Calculated properties

La3Sb2Te (space group P-3m1, #164) was studied in r2SCAN meta-GGA, where its calculated bandgap energy equals 0.00 eV.
Within r2SCAN meta-GGA, Hg2Zn3S5 (space group R3m) (+2% uniaxial strain along [11-20]) is found to have a calculated bandgap energy of 0.92 eV.
La2RhPd (space group P4/mmm, #123) was studied in mBEEF, where its average volume per atom equals 23.4 Å^3/atom.
ordered Cs0.5Rb0.5CaAs0.5Sb0.5 (space group P4mm, #99) was studied in DFT-LDA, where its average volume per atom equals 36.3 Å^3/atom.
Within r2SCAN+D3(BJ)-ATM, Sr2HfZrO6 (space group I4/m) is found to have an average volume per atom of 13.7 Å^3/atom.
wurtzite InSb (+5.4% shear strain between [1-100] and [0001]) was studied in r2SCAN meta-GGA (remark: doubtful: the gap is so narrow that the bands may be crossed or inverted), where its calculated bandgap energy equals 0.08 eV. In experiments on unstrained InSb (ZnS type, F-43m), the band gap is 0.17 eV (298 K).
ordered Ti2Mo0.5W0.5C2 (space group Pm, #6) was studied in r2SCAN meta-GGA, where its average bond length from W to its 3 closest atoms equals 2.102 Å and its average bond length from Mo to its 3 closest atoms equals 2.111 Å.
Within HSE06+D3(BJ), POFCl2 (space group P2_1/c, #14) (at 6 GPa) is found to have an average volume per atom of 16.3 Å^3/atom.